DFT results

Al1 Be2 Ga1 Ir4 [R-3m, no. 166] was studied in DFT-PBEsol, where its mean atomic volume equals 12.3 Å³/atom.
C5 Si4 Sn1 [P3m1, no. 156] ((11-20) in-plane biaxial strain of +0.5%) was studied in GFN1-xTB (tight binding), where its lowest zone-center optical phonon frequency (negative if imaginary) equals 88.76 1/cm.
K1 O4 Si1 V1 [P6_3, no. 173] was studied in PBE+U, where its maximum local spin moment equals 1.870 Bohr magnetons.
HgS (mercury sulfide) [P3_121, no. 152] (P = 2 GPa) was studied in optB88-vdW, where its density of electronic states g(E) within roughly 0.2 eV on either side of the Fermi level equals 0.412 states/eV per atom.